First-principles data

Calculations on an O atom (neighbours Ga at 1.84 Å (which has 4 O), Ga at 1.85 Å (5 O), Zn at 2.04 Å (4 O)) in amorphous InGaZnO4 (cooled at 3 K/ps) (defect-free, quenched sample 4, 1 eV broadening, energy scale calibrated to ZnO's measured peak) with r2SCAN with half a core hole (remark: such values missed their lab check; a learned potential made the glass) yield an oxygen K-edge photoabsorption onset (defined by σ reaching 0.25 Mb) of 533.24 eV, a centroid energy of the O K-edge absorption spectrum between 528 and 548 eV of 538.79 eV and a position of the only O K-edge absorption peak of 537.2 eV.
With HSE, we obtain for interstitial Au in alpha-quartz SiO2 (P3221) (charge +2, spin 1/2, about C2 symmetry) a total net spin on gold atoms of 0.60 electrons, a total net spin on oxygen atoms of 0.40 electrons and a total net spin on silicon atoms of 0.00 electrons.